Ru (space group P63/mmc), cleavage through a sheet of Mn on Ru sites in the (0001) plane, 3.95 Mn per nm² or 1 per 4 primitive cells of the plane, neutral cell, cut between atomic planes 2.13 Å apart | r2SCAN meta-GGA (remark: r2SCAN probably overstates the clean faces' magnetism) | tensile stress across the cleavage plane when rigidly opened by 2.2 Å: 7.43 GPa